HSE06 run on beta-Si3N4 [P63/m], Pb on Si's site, charge -1, spin 1/2, about Cs symmetry, nucleus: N with 2 Si at 1.66 Å and 1 Pb at 2.13 Å, 2.13 Å from the atom with the most spin (remark: this charge is never the stable one) finished: isotropic hyperfine parameter A_iso of ¹⁴N = 36.4 MHz, nitrogen-14 anisotropic hyperfine parameter (A∥ − a)/2 = 5.10 MHz, C_Q(¹⁴N) = -2.08 MHz, asymmetry parameter η = 0.10, net spin within the atom's Voronoi cell = 0.096 electrons, atomic s spin population ρ_s (PAW sphere) = 0.013 electrons
r2SCAN on HSE06 geometries run on wurtzite AlN [P63mc], W on Al's site, charge +2, spin 1/2, about Cs symmetry, nucleus: N with 1 W at 1.94 Å and 3 Al at 1.94 to 1.95 Å, 1.94 Å from the atom with the most spin (remark: in a test radical the isotropic part was over 25% off the all-electron value) finished: isotropic hyperfine parameter A_iso of ¹⁴N = 1.60 MHz, nitrogen-14 anisotropic hyperfine parameter (A∥ − a)/2 = 3.47 MHz
HSE06 run on h-BN [P63/mmc], B on N's site, at the measured lattice, charge +1, spin 1/2, about C1 symmetry, nucleus: N with 3 B at 1.44 to 1.47 Å, 2.56 Å from the atom with the most spin (remark: the state is in doubt) finished: isotropic hyperfine parameter A_iso of ¹⁴N = 14.5 MHz, nitrogen-14 anisotropic hyperfine parameter (A∥ − a)/2 = 3.54 MHz, C_Q(¹⁴N) = -0.33 MHz, asymmetry parameter η = 0.47, net spin within the atom's Voronoi cell = 0.056 electrons, atomic s spin population ρ_s (PAW sphere) = 0.005 electrons
DD-PBE0 on HSE06 geometries run on GaN, complex of nitrogen-site arsenic and gallium-site manganese (AsN–MnGa), charge 0, spin 2, about C3v symmetry, nucleus: N with 3 Ga at 1.92 to 1.93 Å and 1 Mn at 1.99 Å, 1.99 Å from the atom with the most spin, mean of 3 alike finished: isotropic hyperfine parameter A_iso of ¹⁴N = 0.41 MHz, nitrogen-14 anisotropic hyperfine parameter (A∥ − a)/2 = -0.32 MHz, C_Q(¹⁴N) = -1.18 MHz, net spin within the atom's Voronoi cell = 0.052 electrons